Calculated properties

AM05 predicts that tetragonal ordered Mg0.5Zn0.5O [P4/mmm] (-1.2% biaxial strain in the (001) plane) (remark: doubtful) has a directionally averaged hole effective mass (harmonic mean) of 0.725 m_e.